Calculations on monoclinic (C4H8O2)(Br2) (C2/m) with DFT (r2SCAN) yield a mass per unit volume of 2.23 g/cm³, a decomposition energy ΔE_d (compound minus competing phases) of 251 meV per atom and an atomisation energy per atom of 3.89 eV/atom.

Calculations on monoclinic AgAsFe2O6 (C2) with DFT (PBE) yield a mass per unit volume of 3.93 g/cm³, a decomposition energy ΔE_d (compound minus competing phases) of 36 meV per atom and an atomisation energy per atom of 4.45 eV/atom.

Measurements on PbTiO3 (P4mm) find a density of 7.9 g/cm³ (single crystal). Calculations on PbTiO3 (Pm-3m) with DFT-LDA yield a mass per unit volume of 8.59 g/cm³.

In experiments on LiNiO2 (layered, R-3m), the density is 4.8 g/cm³ (theoretical (crystallographic) density). With DFT (r2SCAN), we obtain for monoclinic lithium nickelate (C2/m) a mass per unit volume of 4.87 g/cm³, a decomposition energy ΔE_d (compound minus competing phases) of 6 meV per atom and an atomisation energy per atom of 4.53 eV/atom.

With r2SCAN+rVV10, we obtain for monoclinic ClIrTe2 (P2_1/c) a mass per unit volume of 7.99 g/cm³, a decomposition energy ΔE_d (compound minus competing phases) of 21 meV per atom and an atomisation energy per atom of 4.01 eV/atom.

Calculations on orthorhombic F4LiTl (Cmmm) with DFT (r2SCAN) yield a mass per unit volume of 6.14 g/cm³, a decomposition energy ΔE_d (compound minus competing phases) of 55 meV per atom and an atomisation energy per atom of 3.57 eV/atom.

Calculations on monoclinic aluminum orthoborate (P2_1/c) with DFT (r2SCAN) yield a mass per unit volume of 3.69 g/cm³ and an atomisation energy per atom of 6.58 eV/atom.

Calculations on Ni3Mn2TeO8 (R-3m) with r2SCAN+U yield a mass per unit volume of 5.62 g/cm³.

In the lab, CrO2 (P42/mnm) shows a density of 4.89 g/cm³ (rutile, X-ray density). Calculations on rutile CrO2 (P42/mnm) with r2SCAN+U yield a mass per unit volume of 4.90 g/cm³, a decomposition energy ΔE_d (compound minus competing phases) of -36 meV per atom and a D(E_F) of 0.14 per eV per atom.

As measured, TiBr3 (phase not stated) has a density of 4.24 g/cm³ (293 K, pycnometry). With r2SCAN+U+rVV10, we obtain for TiBr3 (Cmcm) a mass per unit volume of 4.18 g/cm³ and a decomposition energy ΔE_d (compound minus competing phases) of 46 meV per atom.

With r2SCAN+rVV10, we obtain for tetragonal AcAu3La2Sb4 (I-42d) a mass per unit volume of 9.79 g/cm³, a decomposition energy ΔE_d (compound minus competing phases) of 5 meV per atom and an atomisation energy per atom of 4.57 eV/atom.

Calculations on SrLaO2I (Cmcm) with DFT (PBE) yield a mass per unit volume of 5.08 g/cm³ and an atomisation energy per atom of 5.50 eV/atom.

With r2SCAN+U, we obtain for monoclinic MnMoO6W (Pc) a mass per unit volume of 6.87 g/cm³ and a decomposition energy ΔE_d (compound minus competing phases) of 68 meV per atom.

Calculations on BaCu2ThSe4 (P-3m1) with r2SCAN+rVV10 yield a mass per unit volume of 6.49 g/cm³, a decomposition energy ΔE_d (compound minus competing phases) of 186 meV per atom and an atomisation energy per atom of 4.74 eV/atom.

With DFT (r2SCAN), we obtain for tetragonal AlGeTh (I4_1md) a mass per unit volume of 8.16 g/cm³, a decomposition energy ΔE_d (compound minus competing phases) of 20 meV per atom, an atomisation energy per atom of 5.07 eV/atom and a D(E_F) of 0.76 per eV per atom.

Calculations on orthorhombic PtScZr (Fddd) (no spin) with DFT (PBE) yield a mass per unit volume of 8.93 g/cm³, an atomisation energy per atom of 6.08 eV/atom and a D(E_F) of 1.23 per eV per atom.